Computed values

| Crystal | Symmetry | Case | Functional | Work function [eV] |
|---|---|---|---|---|
| Cu$_2$GeS$_3$ (1 0 1) | Imm2, No. 44 | 2 Cu termination above Ge | r2SCAN | 4.78 |